First-principles data

Crystal & Space group & System & Theory & Theoretical E$_g$ (direct) [eV] \\
\hline
CdHg2SeTe2 & Imm2 & (100) surface, 9.0 Å film & DFT-HSE06 & 1.314 \\